DFT results

Calculations on a C atom (in C9H24HfN3O3; bonded to 3 H and N; one of 3 alike) of the adsorbed product of the step O-Hf(NEtMe)3* + O3 → O-Hf(NEtMe)2(NMeCHMe-OOOH)* (earlier: Hf(NEtMe)4 binds at O-H and loses NEtMe as HNEtMe) on SiO2(101) (α-cristobalite, single SiOH: 4.9 nm⁻²) (coverage 0.61 × 10¹⁴ cm⁻²) with PBEsol ΔSCF on r2SCAN+rVV10 geometries (remark: not checked against measurements; the product may have lower forms) yield a core-level C 1s binding-energy shift (relative to C bonded to 3 H and N in gaseous Hf(NEtMe)4, a mean over 4 such atoms) of 0.00 eV.
Calculations on a C atom (in C9H21O3Ti; bonded to 3 H and C; one of 6 alike) of the adsorbed product of the step O-H* + Ti(OiPr)4 → O-Ti(OiPr)3* + iPrOH on am-HfO2 with a surface OH concentration of 6.7 per nm² (coverage 0.84 × 10¹⁴ cm⁻²) with r2SCAN ΔSCF on r2SCAN+rVV10 geometries (remark: not checked against measurements; one small patch, and a learned potential made the glass; the product may have lower forms) yield a core-level C 1s binding-energy shift (relative to C bonded to 3 H and C in gaseous Ti(OiPr)4) of -0.71 eV, an initial-state part of the C 1s shift (relative to C bonded to 3 H and C in gaseous Ti(OiPr)4) of -0.02 eV and a final-state (screening) part of the C 1s shift (relative to C bonded to 3 H and C in gaseous Ti(OiPr)4) of -0.69 eV.